Computed values

We ran MACE-MPA-0 (machine-learned potential) on In₂GeSiO₇ (No. 8) (biaxially strained by +1.5% in the (100) plane) and found that its E_strain is 3.418 meV atom⁻¹ and its average in-plane stress (σ_xx + σ_yy)/2 (tensile > 0) is 2.780 GPa. We ran SevenNet-l3i5 (machine-learned potential) on Cs2Sn2Cl3Br3 (P4mm) (-0.8% uniaxial strain along [100]) and found that its E_strain is 0.323 meV atom⁻¹ and its tension-positive uniaxial stress is -0.342 GPa. We ran PET-OMat-S (machine-learned potential) on In2GaN3 (Pm) (-1.2% uniaxial strain along [010]) and found that its E_strain is 1.176 meV atom⁻¹ and its tension-positive uniaxial stress is -2.186 GPa. When ordered MnSe₀.₅Te₀.₅ (No. 187) (-3.6% [0001] uniaxial strain, lateral dimensions fixed) is calculated with SevenNet-l3i5 (machine-learned potential), the E_strain is 4.040 meV atom⁻¹ and the tension-positive uniaxial stress is -1.712 GPa. When In₃GaAsSb₃ (No. 8) (+1.5% [100] uniaxial strain) is calculated with PET-OMat-S (machine-learned potential), the E_strain is 1.495 meV atom⁻¹ and the tension-positive uniaxial stress is 0.976 GPa. We ran SevenNet-l3i5+D3(BJ) (machine-learned potential) on ordered Cs₀.₂₅K₀.₇₅Cl (No. 166) (-2.4% [112̄0] uniaxial strain) and found that its E_strain is 1.036 meV atom⁻¹ and its tension-positive uniaxial stress is -0.412 GPa. When BaSrTi2O6 (Fm-3m) (-0.75% uniaxial strain along [111]) is calculated with rigid-ion Morse (force field), the E_strain is 0.676 meV atom⁻¹ and the tension-positive uniaxial stress is -2.319 GPa. When hcp Ag (No. 194) (biaxially strained by +3% in the (0001) plane, cell otherwise fixed) is calculated with EAM (force field), the E_strain is 20.79 meV atom⁻¹ and the average in-plane stress (σ_xx + σ_yy)/2 (tensile > 0) is 5.949 GPa.